{"compound": "PtCdSn", "space_group": "R-3m", "method": "r²SCAN, from the optical spectrum", "plasma energy of the free electrons [eV]": 7.18}
{"compound": "Mg2Pt3AlGe3", "space_group": "I-4m2", "method": "r²SCAN, from the optical spectrum", "plasma energy of the free electrons [eV]": 6.21}
{"compound": "SrMoO2N", "space_group": "Pmma", "method": "r²SCAN, from the optical spectrum", "plasma energy of the free electrons [eV]": 4.13}
{"compound": "Nb2PtAl", "space_group": "Fm-3m", "method": "r²SCAN, from the optical spectrum", "plasma energy of the free electrons [eV]": 4.78}
{"compound": "Au2Tl2Br", "space_group": "I4/mmm", "method": "r²SCAN+rVV10, from the optical spectrum", "plasma energy of the free electrons [eV]": 4.31}
{"compound": "Ba3Bi5Sb4", "space_group": "P4/mmm", "method": "r²SCAN+rVV10, from the optical spectrum", "plasma energy of the free electrons [eV]": 6.06}
{"compound": "BaPtSn3", "space_group": "I4mm", "method": "r²SCAN, from the optical spectrum", "plasma energy of the free electrons [eV]": 4.24}
{"compound": "PtAlSi", "space_group": "F-43m", "system": "wavelength: 633, thickness: 10", "method": "PBEsol, from the optical spectrum", "plasma energy of the free electrons [eV]": 7.11}
{"compound": "In2TaMoS4", "space_group": "P-6m2", "method": "r²SCAN, from the optical spectrum", "plasma energy of the free electrons [eV]": 3.87}
{"compound": "In3Se4", "space_group": "R-3m", "method": "r²SCAN+rVV10, from the optical spectrum", "plasma energy of the free electrons [eV]": 3.38}
{"compound": "ZnB2N2", "space_group": "P-3m1", "method": "r²SCAN+rVV10, from the optical spectrum", "plasma energy of the free electrons [eV]": 4.03}
{"compound": "Zr2InN MAX phase", "method": "r²SCAN+rVV10, from the optical spectrum", "plasma energy of the free electrons [eV]": 3.75}
{"compound": "ReO2F", "space_group": "Cmmm", "method": "r²SCAN+rVV10, from the optical spectrum", "plasma energy of the free electrons [eV]": 3.47}
{"compound": "BaZn2Al2", "space_group": "I4/mmm", "method": "r²SCAN, from the optical spectrum", "plasma energy of the free electrons [eV]": 5.38}
{"compound": "BaCoRuP2", "space_group": "I-4m2", "method": "r²SCAN+rVV10, from the optical spectrum", "plasma energy of the free electrons [eV]": 3.40}
{"compound": "ThAu2Si2", "space_group": "I4/mmm", "method": "r²SCAN, from the optical spectrum", "plasma energy of the free electrons [eV]": 4.26}